{"compound": "Pb3ZrTi2O9", "space_group": "P4/mmm", "method": "PBE", "remark": "doubtful: it includes the strain energy of another functional's geometry", "formation energy per atom [eV/atom]": -2.3}
{"compound": "CaZrNi4Ge4", "space_group": "C2/m", "method": "PBEsol", "cell volume per atom [Å^3/atom]": 15}
{"compound": "Y5Al3O12", "space_group": "P-1", "method": "MACE-MPA-0 (machine-learned potential)", "cell volume per atom [Å^3/atom]": 12}
{"compound": "Al7 As5 P2", "space_group": "R3m", "system": "-0.5% biaxial strain in the (0001) plane", "method": "PBE", "calculated band-gap energy [eV]": 1.4}